orthorhombic ZnSnN2 (Pna21, orthorhombic), (010) surface plane / r2SCAN (remark: on (010), with the saddle 1.43 eV below the gas) / barrier to splitting gaseous NH3 in r2SCAN: 0.00 eV
rhombohedral Ta2CoAl3 (R-3m, rhombohedral) / r2SCAN / largest atomic moment: 1.16 μB / magnetisation: 0.00 T / size of the spin polarisation at Fermi level: 0.00 % / lead of parallel spins over the best other order: -48.4 meV per magnetic atom
cubic Mn2TiGe (Fm-3m, cubic) / r2SCAN / magnetic moment: 1.2 μB per atom
hexagonal Ni2InGa (P63/mmc, hexagonal) / r2SCAN / density: 8.81 g/cm³ / energy above competing phases: 21 meV/atom / cohesive energy: 3.93 eV/atom / states at Fermi level: 0.43 per eV per atom
telluropalladinite (Pd9Te4) / r2SCAN / shear modulus: 29 GPa / Young's modulus: 80 GPa
tetragonal In2TeSe4 (I4/m, tetragonal) / DD-r²SCANH with spin-orbit coupling / excess of the least direct gap over the band gap by DD-r2SCANH: 0.15 eV
hexagonal PdAuRe2N4 (P-6m2, hexagonal), reaction: release_N2 / the RPA on a reaction (on r²SCAN's orbitals) / energy to give off N2 by the RPA: -0.48 eV per molecule
trigonal Ca2Bi2Mg2O9 (P-3c1, trigonal) / r2SCAN / density: 5.83 g/cm³ / energy above competing phases: 34 meV/atom / cohesive energy: 4.64 eV/atom
orthorhombic RuAs (Pnma, orthorhombic), (011) surface plane / RPBE / adsorption energy of H by RPBE: -0.10 eV
NaLiCdSiSe4 (Pc) / r²SCAN+rVV10 / shear modulus: 9 GPa / Young's modulus: 25 GPa
triclinic Cu2W4O13 (P-1, triclinic), (101) surface plane / r2SCAN (remark: perhaps lowered by a distortion) / surface energy: 0.5 J/m²
cubic Sr2MnGeO6 (Fm-3m, cubic) / r²SCAN+rVV10 / magnetic moment: 0.0 μB per atom